Computed values

r2SCAN-D4/SMD//B3LYP-D4 gives the Si-Ge oxidation reaction of Si(GeH$_3$)(OH)$_2$-GeH$_3$ (a molecular model of SiGe) with aqueous peroxyacetic acid (3 extra explicit H2O, [etchant] = 1 M, multistep oxidation pathway) (remark: this method missed its lab check; the change with temperature is unreliable; ωB97M-V's barriers for Ge and SiGe are far above those from measured etch rates) a common logarithm of the transition-state theory (TST) rate per bond per second in 1 molar etchant at 80 °C of 2.8.
PBE0-D3(BJ)/SMD//B3LYP-D4 gives the aqueous cleavage of the Si-Si bond of SiH(OSiH3)2-SiH3 (a cluster model of silicon's native oxide) by HF (with 3 extra explicit water molecules and 1 M etchant, via an associative route) (remark: this method missed its lab check) a free energy of the pre-reaction complex with respect to the isolated reactants at 25 °C of 34.9 kJ mol⁻¹, a Gibbs free energy of the first transition state (Si-F bond formation and 2 H transfers) relative to the separated reactants at 25 °C of 52.5 kJ mol⁻¹, a free-energy difference at 25 °C (first intermediate, an adduct, minus separated reactants) of 50.5 kJ mol⁻¹, a ΔG$_{TS2}$ (Si-Si breaking, T = 25 °C, relative to the free reactants) of 90.9 kJ mol⁻¹, a free energy of intermediate 2, with the bond cleaved and a new group on the centre, relative to the isolated reactants at 25 °C of 70.4 kJ mol⁻¹ and a Gibbs free energy of the product complex relative to the separated reactants at 25 °C of -77.9 kJ mol⁻¹.
r2SCAN on r2SCAN+rVV10 geometries predicts that reacted SiMe3Cl (split into C3H9Si (on N and Ti) and Cl (on Ti)) on bare TiN(100) (coverage 0.86 per nm²) (remark: other products may be lower) has an adsorbate-modified work function of 3.18 eV.
harmonic transition-state theory on optB88-vdW//rev-vdW-DF2 gives the reaction Mo(NH3)* → Mo(NH2)* + H* on Mo/N-terminated β-Mo2N(001) (remark: the same calculation in rev-vdW-DF2 missed its lab check on barriers; the barrier may be too low, as DFT didn't follow the whole path) a log10 of the rate constant of the forward reaction in s⁻¹ at 200 °C of 5.2, a log10 of the rate constant of the forward reaction in s⁻¹ at 300 °C of 6.4, a log10 of the rate constant of the forward reaction in s⁻¹ at 400 °C of 7.2 and a log10 of the site-normalized backward rate constant in s⁻¹ at unit coverages, 300 °C of 2.1.